DFT results

Q: What does r²SCAN give for cubic YSc$_3$O$_6$ (Ia$\bar{3}$)?
A: The mean Bader charge (Y) is 2.21 e, the mean Bader charge (Sc) is 2.09 e and the mean Bader charge (O) is -1.42 e.

Task: estimate the r²SCAN result for Pu2(CN2)3 (C2/m).
Answer: mean Bader charge (Pu) 2.13 e, mean Bader charge (C) 1.77 e and mean Bader charge (N) -1.59 e

Task: estimate the r²SCAN result for Tl2Sn2Si2O7 (P-3m1).
Answer: mean Bader charge (Tl) 0.79 e, mean Bader charge (Sn) 1.37 e, mean Bader charge (Si) 3.32 e and mean Bader charge (O) -1.57 e

Task: estimate the r²SCAN result for orthorhombic lanthanum selenite (La$_2$(SeO$_3$)$_3$) (Pnma).
Answer: mean Bader charge (La) 2.30 e, mean Bader charge (Se) 2.05 e and mean Bader charge (O) -1.19 e

Task: estimate the r²SCAN result for tetragonal La$_2$ZrZn (P4mm).
Answer: mean Bader charge (La) 0.42 e, mean Bader charge (Zr) 0.42 e and mean Bader charge (Zn) -1.25 e

Task: estimate the r²SCAN result for tetragonal RbCu$_4$Se$_3$ (P4/mmm).
Answer: mean Bader charge (Rb) 0.80 e, mean Bader charge (Cu) 0.41 e and mean Bader charge (Se) -0.82 e

Q: What does r²SCAN give for orthorhombic BaZnSn$_4$ (Cmcm)?
A: The mean Bader charge (Ba) is 1.26 e, the mean Bader charge (Zn) is 0.03 e and the mean Bader charge (Sn) is -0.32 e.

Q: What does r²SCAN give for monoclinic Mg$_2$Zn$_3$Al$_2$ (C2/m)?
A: The mean Bader charge (Mg) is 1.54 e, the mean Bader charge (Zn) is -0.71 e and the mean Bader charge (Al) is -0.47 e.